Calculated properties

## amorphous SiO2 after drying, with 1.4 free OH/nm² and exposed, strained Si centers, C atom (in C6H10; bonded to 2 H and 2 C; one of 2 alike) of reacted 3-hexyne (inserted into a surface Si-O bond), areal coverage of 0.69 per square nanometer
r2SCAN ΔSCF on r2SCAN+rVV10 geometries results
remark: not checked against measurements; one small patch, and a learned potential made the glass; the surface is metastable, as it has a lower form; other products may be lower
core-level C 1s binding-energy shift (relative to C bonded to 2 H and 2 C in gaseous hexyne): -0.68 eV
initial-state part of the C 1s shift (relative to C bonded to 2 H and 2 C in gaseous hexyne): 0.31 eV
final-state (screening) part of the C 1s shift (relative to C bonded to 2 H and 2 C in gaseous hexyne): -0.99 eV

## bare Ru(0001) surface, C atom (bonded to H and 2 C; one of 2 alike) of intact adsorbed aniline, areal coverage of 0.99 per square nanometer
PBEsol ΔSCF on r2SCAN+rVV10 geometries results
remark: not checked against measurements
core-level C 1s binding-energy shift (relative to C bonded to H and 2 C in gaseous aniline, 1.39 and 1.39 Å from its heavy neighbours, after adding the adsorbate-free surface's work function): -0.22 eV